Simulation summary

Task: estimate the r2SCAN ΔSCF result for a Zn atom (with a share of the trapped electrons; neighbours O at 1.90, 1.98 and 2.20 Å; nearest metal Ga at 2.51 Å; 1.75 Å from the defect) at an O vacancy (charge 0; the missing O was bonded to 1 Ga and 3 Zn; nearest metals Ga at 1.6 Å, Zn at 1.7 Å, Zn at 2.5 Å, Zn at 2.6 Å and Zn at 3.7 Å) in underdense amorphous InGaZnO4 of density 5.24 g/cm³ (remark: not checked against measurements; a learned potential made the glass).
Answer: Zn 2p chemical shift in binding energy, referenced to the average of all Zn sites in the defect-free film -0.15 eV